Calculated properties

Within AMSET (r²SCAN's bands fitted to HSE06's, with spin-orbit coupling), CuAlSeS (I212121) (temperature: 300, bands: hse06, carriers: holes, doping: 19) is found to have a μh (AMSET, 300 K, second-best axis) of 45 cm2/V·s, a relative contribution of polar optical phonons to hole scattering in the pure crystal at 300 K of 96 %, a 1/τ_POP (holes, pure crystal, 300 K) of 31.1 per ps and a Seebeck coefficient calculated with AMSET at 300 K and a hole concentration of 10¹⁹ cm⁻³ of 329 μV K⁻¹.

ZnBe4S5 (Imm2) (temperature: 300, bands: hse06, carriers: holes, doping: 19) was studied in AMSET (r²SCAN's bands fitted to HSE06's, with spin-orbit coupling), where its μh (AMSET, 300 K, second-best axis) equals 69 cm2/V·s, its relative contribution of polar optical phonons to hole scattering in the pure crystal at 300 K equals 81 %, its 1/τ_POP (holes, pure crystal, 300 K) equals 19.9 per ps, its AMSET-calculated mobility at 300 K for a hole concentration of 10¹⁹ cm⁻³ equals 38 cm2/V·s, its AMSET-predicted p-type electrical conductivity at a carrier density of 10¹⁹ cm⁻³ and T = 300 K equals 62 S/cm and its Seebeck coefficient calculated with AMSET at 300 K and a hole concentration of 10¹⁹ cm⁻³ equals 309 μV K⁻¹.

CsCl-type cesium hydride (Pm-3m) (temperature: 300, carriers: holes, doping: 19) was studied in DFT (r2SCAN), where its μh (AMSET, 300 K, second-best axis) equals 117 cm2/V·s, its relative contribution of polar optical phonons to hole scattering in the pure crystal at 300 K equals 95 %, its 1/τ_POP (holes, pure crystal, 300 K) equals 24.6 per ps, its AMSET-calculated mobility at 300 K for a hole concentration of 10¹⁹ cm⁻³ equals 85 cm2/V·s, its AMSET-predicted p-type electrical conductivity at a carrier density of 10¹⁹ cm⁻³ and T = 300 K equals 136 S/cm and its ZT_max (p-type, T = 300 K, κph assumed) equals 0.13.

Rb2PtS2 (Immm) (temperature: 300, bands: hse06, carriers: holes, doping: 19) was studied in AMSET (r²SCAN's bands fitted to HSE06's, with spin-orbit coupling), where its μh (AMSET, 300 K, second-best axis) equals 2 cm2/V·s, its relative contribution of polar optical phonons to hole scattering in the pure crystal at 300 K equals 97 %, its AMSET-calculated mobility at 300 K for a hole concentration of 10¹⁹ cm⁻³ equals 8 cm2/V·s, its AMSET-predicted p-type electrical conductivity at a carrier density of 10¹⁹ cm⁻³ and T = 300 K equals 12 S/cm and its Seebeck coefficient calculated with AMSET at 300 K and a hole concentration of 10¹⁹ cm⁻³ equals 451 μV K⁻¹.

RbKSn2O3 (R-3m) (temperature: 300, carriers: holes, doping: 19) was studied in DFT (r2SCAN), where its μh (AMSET, 300 K, second-best axis) equals 40 cm2/V·s, its relative contribution of polar optical phonons to hole scattering in the pure crystal at 300 K equals 100 %, its AMSET-calculated mobility at 300 K for a hole concentration of 10¹⁹ cm⁻³ equals 103 cm2/V·s, its AMSET-predicted p-type electrical conductivity at a carrier density of 10¹⁹ cm⁻³ and T = 300 K equals 166 S/cm, its ZT_max (p-type, T = 300 K, κph assumed) equals 0.08 and its hole deformation potential equals 0.4 eV.

Ga2Al4O9 (C2/c) (temperature: 300, carriers: holes, doping: 19) was studied in DFT (r2SCAN), where its μh (AMSET, 300 K, second-best axis) equals 14 cm2/V·s, its relative contribution of polar optical phonons to hole scattering in the pure crystal at 300 K equals 95 %, its 1/τ_POP (holes, pure crystal, 300 K) equals 35.4 per ps, its AMSET-calculated mobility at 300 K for a hole concentration of 10¹⁹ cm⁻³ equals 13 cm2/V·s, its AMSET-predicted p-type electrical conductivity at a carrier density of 10¹⁹ cm⁻³ and T = 300 K equals 21 S/cm and its ZT_max (p-type, T = 300 K, κph assumed) equals 0.37.

Within DFT (r2SCAN), LaSeF (P63/mmc) (temperature: 300, carriers: holes, doping: 19) is found to have a μh (AMSET, 300 K, second-best axis) of 11 cm2/V·s, a relative contribution of polar optical phonons to hole scattering in the pure crystal at 300 K of 98 %, a 1/τ_POP (holes, pure crystal, 300 K) of 162.9 per ps, an AMSET-calculated mobility at 300 K for a hole concentration of 10¹⁹ cm⁻³ of 24 cm2/V·s, an AMSET-predicted p-type electrical conductivity at a carrier density of 10¹⁹ cm⁻³ and T = 300 K of 38 S/cm and a ZT_max (p-type, T = 300 K, κph assumed) of 0.26.

Mg6SbPN2 (P4/mmm) (temperature: 300, carriers: holes, doping: 19) was studied in DFT (r2SCAN), where its μh (AMSET, 300 K, second-best axis) equals 35 cm2/V·s, its relative contribution of polar optical phonons to hole scattering in the pure crystal at 300 K equals 99 %, its 1/τ_POP (holes, pure crystal, 300 K) equals 56.2 per ps, its AMSET-calculated mobility at 300 K for a hole concentration of 10¹⁹ cm⁻³ equals 135 cm2/V·s, its AMSET-predicted p-type electrical conductivity at a carrier density of 10¹⁹ cm⁻³ and T = 300 K equals 216 S/cm and its ZT_max (p-type, T = 300 K, κph assumed) equals 0.17.